DFT results

A neutral vacancy on the gallium sublattice (V_Ga) (site 2 of 5) in Ga5 In1 N6 [P1, #1] (24-site supercell) was studied in DFT (PBEsol) (remark: doubtful: it relaxed to a cell whose proportions differ from the given one's by over 8%), where its net magnetic moment of the simulation cell (spin only) equals 2.978 μ_B and its largest on-site spin moment equals 0.485 μ_B. TaZrCN [P4/mmm] was studied in PET-MAD-S 1.6 (machine-learned potential), where its formation energy from the elements equals -1.2 eV atom⁻¹. Within SevenNet-0 (machine-learned potential), a neutral tin-on-zinc antisite (Sn_Zn) in O3 Sn1 Zn1 [R32, #155] (40-atom supercell, referenced to the pure elements) is found to have an energy of formation of 1.0 eV. A neutral vacancy on the iron sublattice (V_Fe) (next to 8 Fe) in Fe6 Ni1 Pt1 [P4/mmm, #123] (32-site supercell) was studied in rev-vdW-DF2, where its electronic DOS in a window of about ±0.4 eV centered on the Fermi energy equals 1.051 states/eV per atom, its spin polarisation in the vicinity of the Fermi level equals -60.35 %, its net magnetic moment of the simulation cell (spin only) equals 67.25 μ_B and its largest on-site spin moment equals 2.849 μ_B.